DFT results

- half-Heusler FeTaSb: r2SCAN bulk modulus B 190 GPa